DFT results

Within PET-OMat-S (machine-learned potential), Cu6SnWSe4S4 (space group Imm2) ((010)-plane biaxial strain: +2.4%) is found to have an energy relative to the unstrained cell of 6.631 meV/atom and a mean in-plane stress, positive in tension of 2.023 GPa.
Within MACE-MPA-0+D3(BJ) (machine-learned potential), Sb4Se3 (space group R-3m) (uniaxial [1-100] strain of +2%, laterally clamped) is found to have an energy relative to the unstrained cell of 2.550 meV/atom and a uniaxial stress, positive in tension of 1.475 GPa.
Within r²SCAN, ordered HgS0.25Se0.25Te0.5 (space group I-42m) (+2.4% uniaxial strain parallel to [110]) is found to have an energy relative to the unstrained cell of 2.179 meV/atom and a uniaxial stress, positive in tension of 0.929 GPa.
Within optB88-vdW, InGaZnO4 (space group R3m) (-4.5% uniaxial strain along [11-20]) is found to have an energy relative to the unstrained cell of 12.44 meV/atom and a uniaxial stress, positive in tension of -7.373 GPa.